First-principles data

Within PBEsol, Co2Ni2GeSi3 (Pm) (remark: doubtful: the cell and its end members may not have kept one structure) is found to have a ΔE_mix vs. Pm Ni4GeSi3 and Pm Co4GeSi3 of -18.55 meV/atom.